Simulation summary

Formula  Space group  Case  Method  Remark  Result
Sn2Si2CGe3  No. 38  -  SevenNet-0 (machine-learned potential)  doubtful: it relaxed to a cell whose proportions differ from the given one's by over 8%  enthalpy of formation 0.4 eV atom⁻¹
alpha-Ta2C  No. 164  +0.8% biaxial strain in the (11-20) plane  hybrid DFT (HSE06)  -  lowest Γ-point phonon frequency excluding acoustic modes (imaginary reported as negative) 126.3 1/cm
MoPtSe4  P-6m2  -  r²SCAN+rVV10  -  cell volume per atom 21 Å3/atom
SiSSe  No. 12  -  rVV10  -  cell volume per atom 26 Å3/atom